First-principles data

Task: estimate the harmonic transition-state theory on optB88-vdW//rev-vdW-DF2 result for the dissociation of adsorbed Al(CH3)I into adsorbed Al(CH3) and I on Mo(110) (remark: the same calculation in rev-vdW-DF2 missed its lab check on barriers; an adsorbate has partly split; a pose with a barely broken bond is lower; an earlier saddle may be higher).
Answer: log10 k_f(200 °C) in s⁻¹ 13.0, log10 k_f(300 °C) in s⁻¹ 13.0 and log10 k_f(400 °C) in s⁻¹ 12.9

Q: What does LAK on r²SCAN geometries give for an In atom (bonded to 5 O; 3.35 Å from the defect) at an O vacancy holding one H (charge -1; as H on metal; the missing O was bonded to 2 In and 1 Ga; nearest metals In at 1.8 Å, In at 2.2 Å, Ga at 2.9 Å, Ga at 3.2 Å and Ga at 3.2 Å) in amorphous indium gallium oxide with an atomic In:Ga ratio of 2:1 (remark: such values missed their lab check, which had only other elements; a learned potential made the glass; it may ionize in a larger cell; metals trap two of the electrons, and in HSE06 such forms are almost never as stable as charge +1)?
A: The C_Q(¹¹⁵In) is 321 MHz.

Task: estimate the PBEsol (partly with r²SCAN force constants) + T-matrix and Boltzmann transport result for a C-for-As substitution (C_{As}) in ZB GaAs (charge -1, no free-carrier scattering, 1e20 defects/cm³) (remark: the same calculation in r2SCAN missed its lab check on dopants that give free carriers; the defect's scattering is probably a little low).
Answer: κ_L at 200 K 39.4 W/mK, κ_L at 400 K 20.3 W/mK and κ_L at 600 K 13.4 W/mK

Q: What does r²SCAN with a full core hole give for the O atom (of those within 4 Å) whose 1s level changes most at an O vacancy (charge +2) in non-crystalline InGaZnO4 (remark: such values missed their lab check; a learned potential made the glass; some sites include a lasting rearrangement of the glass)?
A: The mean O K-edge absorption centroid energy of the 4 O atoms bonded to 2 In and 1 Ga (window 528–548 eV, broadening 1 eV, energy scale calibrated to the measured peak of ZnO) is 538.23 eV, the centroid of the O K-edge X-ray absorption spectrum between 528 and 548 eV, broadened by 1 eV, aligned to the experimental peak of ZnO and averaged over the 9 sites where O is coordinated by 2 In, 1 Ga and 1 Zn is 538.48 eV, the mean O K-edge absorption centroid energy of the 6 O atoms bonded to 3 In and 1 Ga (window 528–548 eV, broadening 1 eV, energy scale calibrated to the measured peak of ZnO) is 538.29 eV, the mean O K-edge absorption centroid energy of the 4 O atoms bonded to 3 In and 1 Zn (window 528–548 eV, broadening 1 eV, energy scale calibrated to the measured peak of ZnO) is 538.29 eV, the mean O K-edge absorption centroid energy of the 6 O atoms bonded to 1 In and 2 Ga (window 528–548 eV, broadening 1 eV, energy scale calibrated to the measured peak of ZnO) is 538.65 eV and the centroid of the O K-edge X-ray absorption spectrum between 528 and 548 eV, broadened by 1 eV, aligned to the experimental peak of ZnO and averaged over the 6 sites where O is coordinated by 1 In, 1 Ga and 1 Zn is 538.52 eV.

Q: What does LAK ΔSCF on r²SCAN geometries give for the nearest metal to an H on metal at an O vacancy holding one H (charge +1) in amorphous indium gallium zinc oxide with an atomic ratio of In:Ga:Zn = 2:3:1 (remark: not checked against measurements; a learned potential made the glass; without the cell's charged background, about 0.2 eV higher per unit of positive charge; some sites include a lasting rearrangement of the glass)?
A: The Ga 2p core-level shift (CLS) averaged over 6 Ga sites and referenced to the mean Ga binding energy in the defect-free film is 0.10 eV, the minimum Ga 2p core-level shift (CLS) across 6 Ga sites, referenced to the mean Ga binding energy in the defect-free film is -0.23 eV and the shift in Ga 2p core-electron binding energy (ΔCEBE) from the Ga average of the film without defects, maximum of 6 gallium sites is 0.27 eV.

Q: What does DFT (PBEsol) give for antipolar Pbca-HfO2 with 6.25% of the host cations replaced by aluminum and 1.56% of the oxygen sites left vacant to compensate (clamped to the polar phase's (001) plane at -3% biaxial strain, in its own lowest orientation, one quasi-random Hf30Al2O63 cell) (remark: not checked against measurements)?
A: The shortest axis of the pseudocubic unit cell is 4.848 angstrom, the intermediate edge length of the pseudocubic cell is 5.062 angstrom and the length of the longest pseudocubic cell edge is 5.232 angstrom.

Q: What does r²SCAN+rVV10 give for SiH2(NEt2)2 adsorbed on hydroxylated anatase TiO2(001), with 4.7 terminal OH per nm² (coverage 0.39 per nm², intact) (remark: the real surface's reconstruction is left out; at best metastable, as a reacted form is lower in r2SCAN+rVV10)?
A: The sum of the net atomic Bader charges over the adsorbate is 0.05 e and the vacuum-level change caused by the adsorbate is -0.20 eV.

Task: estimate the RPBE//r²SCAN+rVV10 result for the reaction benzotriazole → C6H4N3* + H* (by C-H scission) on bare Ru(0001) (1.01 nm² cell) (remark: r2SCAN+rVV10 missed its lab check on barriers).
Answer: surface reaction barrier starting from the adsorbed state 0.61 eV and transition-state energy relative to the separated reactants 0.40 eV

Task: estimate the rev-vdW-DF2 result for the elementary step CH3N(CH3)CH2CHN(CH3)CH3* → CH3N(CH3)CH2CHN(CH2)CH3* + H* at the Al/Co-terminated (110) surface of CoAl (remark: this method missed its lab check).
Answer: activation energy (E_a) relative to the adsorbed reactant state 0.45 eV

Task: estimate the HSE06 ΔSCF on r²SCAN+rVV10 geometries result for an F atom (bonded to Si of the surface; one of 2 alike) of reacted SF6 (split into F4S (with no bond to the surface) and 2 × F (on Si)) on H–Si(100)(2×1) with one Si–H bond per dimer atom (coverage 0.85 per nm²) (remark: not checked against measurements; other products may be lower).
Answer: F 1s core-electron binding energy shift (ΔCEBE) relative to F bound to S in an isolated SF6 molecule -4.23 eV

Q: What does r²SCAN ΔSCF on r²SCAN+rVV10 geometries give for a Hf atom (in Cl3Hf; bonded to 3 Cl, and to Si of the surface) of the adsorbed product of the step Si-H* + HfCl4 → Si-HfCl3* + HCl on hydrogen-passivated Si0.5Ge0.5(100)-2×1 surface (one H on each dimer atom) (coverage 0.82 per nm²) (remark: its lab check passed, but had no case like this; one random arrangement of the alloy; its calibration, in a metal, may not carry over; the product may have lower forms; less sure, as electrons probably drifted into a level that the hole pulls down; less sure for a transition metal in a compound)?
A: The BE(Hf 4f7/2) relative to E_vac of the surface prior to adsorption (single-line experimental calibration) is 21.48 eV.

Q: What does r²SCAN+rVV10 give for a T-phase (P42/nmc) ZrO2 (110) film with 6 layers of metal ions and vacuum on both sides (indexed on a 3.6 × 3.6 × 5.2 Å cell, with 1 × (3 O replaced by 2 N) on each face per 26 Å² cell) (remark: not checked against measurements; it may have no barrier to the lower form; only metastable; the k-mesh can miss a band edge)?
A: The electron affinity (E_vac − bulk E_C), higher-E_vac face is 3.70 eV and the bulk-referenced electron affinity (lower-vacuum-level side) is 1.99 eV.